Simulation summary

HfRh2IrB (space group P4/mmm)
functional: DFT (r2SCAN)
EFG tensor eigenvalue Vzz for Ir: -17.6 ×10²¹ V/m²
EFG asymmetry parameter η at the Ir site: 0.00
modulus of the iridium nuclear quadrupole coupling e²Qq/h: 348 MHz
highest ν_NQR(Ir): 174 MHz
EFG tensor eigenvalue Vzz for B: -0.28 ×10²¹ V/m²

FePt9Zn2 (space group P4/mmm)
functional: r2SCAN + spin-orbit coupling
MAE/V: 0.87 MJ/m³
MCA energy: 0.96 meV per magnetic atom